Computed values

Task: estimate the r²SCAN result for the (001) surface of Fe3Co2Pt4 (space group C2/m) (15.0 Å film).
Answer: electronic DOS in a window of about ±0.2 eV centered on the Fermi energy 0.464 states/eV per atom, spin polarisation near the Fermi level -39.22 % and maximum spin magnetic moment on a single atom 3.333 μ_B

Q: What does GGA-PBEsol give for PtCuGa4 (space group P4/mmm)?
A: The frequency of the lowest Γ-point optical mode (negative values denote imaginary frequencies) is 81.13 cm-1.

Q: What does LDA give for the TaNb2(010) surface (space group Cmmm, orthorhombic) (20.8 Å thick layer) (remark: doubtful: it includes the strain energy of another functional's geometry)?
A: The surface formation energy is 2.56 J m⁻².

Q: What does rVV10 give for CuV2F12 (space group P-1, triclinic) (remark: without LO-TO splitting)?
A: The highest Γ-point phonon frequency is 746 cm-1.